{"formula": "slab of Si0.5Ge0.5(100)-(2×1) with each dimer atom capped by a single H and HF subsequently added at an areal density of 1.6 nm⁻²", "case": "recoil ejection of SiF2 from the surface, kick along the outward normal to the group SiF2 as a whole, which has 1 Si-Si and 1 Si-Ge bonds to the surface and whose Si lies 1.45 Å below the highest atom, 1.22 nm² cell at 0 K", "xc": "DFT-r2SCAN", "remark": "Bader's method divides the host's own bonds unreliably", "q_Bader of the kicked Si (before the kick) [e]": 1.64, "mean Bader charge ⟨q_Ge⟩ of its bonding partners before the recoil [e]": -0.14, "mean Bader charge ⟨q_Si⟩ of its bonding partners before the recoil [e]": 0.10}
{"formula": "Si(110) surface with every top-layer atom capped by a single H", "case": "recoil ejection of SiH from the surface, SiH recoiling as a unit along the outward normal, bound to the surface by 3 Si–Si bonds, its Si initially 1.22 Å below the uppermost atom, 1.25 nm² supercell at 0 K", "xc": "DFT-r2SCAN", "remark": "Bader's method divides the host's own bonds unreliably", "q_Bader of the kicked Si (before the kick) [e]": 0.54, "mean Bader charge ⟨q_Si⟩ of its bonding partners before the recoil [e]": 0.49}